First-principles data

SiH₃CH₃ adsorbed on Ru/Si-terminated CsCl-type RuSi(110) precovered with 7.2 Cl per nm² (0.97 nm² cell) was studied in rev-vdW-DF2 (remark: the layer rearranges into a higher form than its reference, and a lower one may exist), where its closest Si(ads)–Ru(surf) contact equals 2.52 angstrom, its closest H(ads)–Ru(surf) contact equals 1.67 angstrom, its carbon–hydrogen bond length in the adsorbate equals 1.10 angstrom, its carbon–silicon bond length in the adsorbate equals 1.87 angstrom and its longest Si-H bond length in the adsorbate equals 1.71 angstrom.